PtReSe2Te2 (space group Pm) was studied in TPSS, where its mean density of states in a window of roughly ±0.2 eV centred on E$_{F}$ equals 0.505 states/eV per atom.

MnIrGa$_{2}$ (space group No. 123) (uniaxial [100] strain of +1%) was studied in PBEsol, where its mean density of states in a window of roughly ±0.2 eV centred on E$_{F}$ equals 0.395 states/eV per atom, its mean carrier speed at the Fermi energy equals 5.497 10⁵ m/s, its spin polarisation in the vicinity of the Fermi level equals -11.69 %, its largest single-site spin moment (m$_{max}$) equals 2.399 Bohr magnetons, its energy relative to the unstrained structure equals 0.840 meV/atom and its axial stress under uniaxial loading (tensile positive) equals 1.915 GPa.

CaOsO3 (space group I4/mcm) (+2.25% uniaxial strain along [110], other dimensions held) was studied in PBE, where its mean density of states in a window of roughly ±0.2 eV centred on E$_{F}$ equals 0.540 states/eV per atom, its energy relative to the unstrained structure equals 3.995 meV/atom and its axial stress under uniaxial loading (tensile positive) equals 5.117 GPa.

Ti$_{3}$AuC (space group No. 221) was studied in optB88-vdW, where its mean density of states in a window of roughly ±0.2 eV centred on E$_{F}$ equals 0.542 states/eV per atom, its arithmetic mean of the Voigt and Reuss shear moduli equals 104.2 GPa, its Young's modulus E in the Hill approximation equals 260.9 GPa, its second-order elastic constant C$_{11}$ equals 362.6 GPa, its second-order elastic constant C$_{12}$ equals 81.17 GPa and its second-order elastic constant C$_{44}$ equals 85.11 GPa.

Within PBE, HgPSe$_{2}$ (space group No. 166) (pressure: 1 GPa) is found to have a mean density of states in a window of roughly ±0.2 eV centred on E$_{F}$ of 0.488 states/eV per atom and a mean carrier speed at the Fermi energy of 6.857 10⁵ m/s.

Within LDA, dhcp Al (space group No. 194) (+0.75% [1$\bar{1}$00]/[11$\bar{2}$0] shear strain) is found to have a mean density of states in a window of roughly ±0.2 eV centred on E$_{F}$ of 0.408 states/eV per atom and a mean carrier speed at the Fermi energy of 13.07 10⁵ m/s.

Within LAK, CdSnN$_{2}$ (space group No. 156) is found to have a mean density of states in a window of roughly ±0.2 eV centred on E$_{F}$ of 0.120 states/eV per atom.

CrVO$_{4}$ (space group No. 65) was studied in r2SCAN, where its mean density of states in a window of roughly ±0.2 eV centred on E$_{F}$ equals 0.333 states/eV per atom, its spin polarisation in the vicinity of the Fermi level equals 100 % and its largest single-site spin moment (m$_{max}$) equals 2.500 Bohr magnetons. Experiment gives CrVO4 (Cmcm) an ordered moment of 2.1 μB (for Cr, 4.2 K).

RuCo (space group R-3m) (+1.8% shear strain between [11-20] and [1-100]) was studied in PBEsol (remark: not the ground state), where its mean density of states in a window of roughly ±0.2 eV centred on E$_{F}$ equals 1.379 states/eV per atom, its mean carrier speed at the Fermi energy equals 4.050 10⁵ m/s, its spin polarisation in the vicinity of the Fermi level equals -7.88 %, its largest single-site spin moment (m$_{max}$) equals 0.916 Bohr magnetons, its energy relative to the unstrained structure equals 2.182 meV/atom and its τ equals 3.195 GPa.

Within WC, Ca2LaCP (space group P4mm) (-0.75% biaxial strain in the (001) plane) is found to have a mean density of states in a window of roughly ±0.2 eV centred on E$_{F}$ of 0.081 states/eV per atom.

Within PBEsol, CuPt-ordered InAs$_{0.5}$Sb$_{0.5}$ (space group No. 160) ((10$\bar{1}$0)-plane biaxial strain: +1%) (remark: doubtful) is found to have a mean density of states in a window of roughly ±0.2 eV centred on E$_{F}$ of 0.037 states/eV per atom.

Within rVV10, CeYCo$_{4}$Si$_{4}$ (space group No. 12) ((001)-plane biaxial strain: +1%) (remark: doubtful) is found to have a mean density of states in a window of roughly ±0.2 eV centred on E$_{F}$ of 0.786 states/eV per atom.

Within PW91, Ti$_{4}$C$_{3}$ (space group No. 160) (uniaxial [0001] strain of +2%) is found to have a mean density of states in a window of roughly ±0.2 eV centred on E$_{F}$ of 0.399 states/eV per atom.

fcc Ti was studied in PBEsol, where its mean density of states in a window of roughly ±0.2 eV centred on E$_{F}$ equals 1.658 states/eV per atom and its mean carrier speed at the Fermi energy equals 3.527 10⁵ m/s.

A sheet of NbS2 (on the lattice of HfS2) was studied in PW91, where its mean density of states in a window of roughly ±0.2 eV centred on E$_{F}$ equals 0.929 states/eV per atom.

Cu2Cl3 (space group R-3c) was studied in PBEsol, where its mean density of states in a window of roughly ±0.2 eV centred on E$_{F}$ equals 0.758 states/eV per atom, its spin polarisation in the vicinity of the Fermi level equals -55.61 % and its largest single-site spin moment (m$_{max}$) equals 0.316 Bohr magnetons.

cubic PbMoO$_{3}$ (using the BaMoO$_{3}$ cell parameters) was studied in PW91, where its mean density of states in a window of roughly ±0.2 eV centred on E$_{F}$ equals 0.447 states/eV per atom.

HfTaNb$_{2}$N$_{4}$ (space group No. 10) (pressure: 10 GPa) was studied in PBE, where its mean density of states in a window of roughly ±0.2 eV centred on E$_{F}$ equals 0.390 states/eV per atom.

Within rSCAN, W2C (space group P-31m) (-2.25% biaxial strain in the (0001) plane, other dimensions held) is found to have a mean density of states in a window of roughly ±0.2 eV centred on E$_{F}$ of 0.529 states/eV per atom, an energy relative to the unstrained structure of 33.71 meV/atom and a mean in-plane normal stress in the tension-positive convention of -20.32 GPa.

TaMoS$_{2}$Se$_{2}$ (space group No. 156) was studied in PBE+D3(BJ), where its mean density of states in a window of roughly ±0.2 eV centred on E$_{F}$ equals 0.434 states/eV per atom.

Within revTPSS, Cs2SnPCl (space group P-6m2) (on the lattice of Cs2TiPCl) (remark: doubtful) is found to have a mean density of states in a window of roughly ±0.2 eV centred on E$_{F}$ of 0.412 states/eV per atom.

TiW6 (space group Fmmm) was studied in PBEsol, where its mean density of states in a window of roughly ±0.2 eV centred on E$_{F}$ equals 0.606 states/eV per atom.

Within LAK, 4H-Cu is found to have a mean density of states in a window of roughly ±0.2 eV centred on E$_{F}$ of 0.301 states/eV per atom.

Ga2Al2N3Sb (space group Pm) (-2.25% biaxial strain in the (001) plane, other dimensions held) was studied in LDA, where its mean density of states in a window of roughly ±0.2 eV centred on E$_{F}$ equals 0.094 states/eV per atom, its energy relative to the unstrained structure equals 14.30 meV/atom and its mean in-plane normal stress in the tension-positive convention equals -7.434 GPa.

Within rSCAN, Pt$_{6}$GeSi$_{2}$ (space group No. 174) (under biaxial strain of +3% in the (0001) plane, other dimensions fixed) is found to have a mean density of states in a window of roughly ±0.2 eV centred on E$_{F}$ of 0.199 states/eV per atom.

Within PBEsol, MnNi2Al (space group Fm-3m) (+1.5% uniaxial strain along [001]) is found to have a mean density of states in a window of roughly ±0.2 eV centred on E$_{F}$ of 0.666 states/eV per atom, a mean carrier speed at the Fermi energy of 4.293 10⁵ m/s, a spin polarisation in the vicinity of the Fermi level of -33.74 %, a largest single-site spin moment (m$_{max}$) of 3.192 Bohr magnetons, an energy relative to the unstrained structure of 0.406 meV/atom and an axial stress under uniaxial loading (tensile positive) of 0.423 GPa.

Within SCAN, BaYAs (space group No. 139) is found to have a mean density of states in a window of roughly ±0.2 eV centred on E$_{F}$ of 0.912 states/eV per atom.

PtSn$_{4}$ (space group No. 68) was studied in PBEsol, where its mean density of states in a window of roughly ±0.2 eV centred on E$_{F}$ equals 0.346 states/eV per atom.

In (space group No. 221) was studied in PBEsol, where its mean density of states in a window of roughly ±0.2 eV centred on E$_{F}$ equals 0.531 states/eV per atom and its mean carrier speed at the Fermi energy equals 13.70 10⁵ m/s.

Within r2SCAN, Fe$_{2}$Pt$_{2}$PdNi$_{3}$ (space group No. 25) is found to have a mean density of states in a window of roughly ±0.2 eV centred on E$_{F}$ of 0.584 states/eV per atom, a spin polarisation in the vicinity of the Fermi level of -54.66 % and a largest single-site spin moment (m$_{max}$) of 3.365 Bohr magnetons.

TiTaCN (space group No. 123) was studied in r2SCAN, where its mean density of states in a window of roughly ±0.2 eV centred on E$_{F}$ equals 0.359 states/eV per atom and its mean carrier speed at the Fermi energy equals 7.789 10⁵ m/s.

body-centered cubic Pb was studied in LDA, where its mean density of states in a window of roughly ±0.2 eV centred on E$_{F}$ equals 0.577 states/eV per atom and its mean carrier speed at the Fermi energy equals 13.37 10⁵ m/s.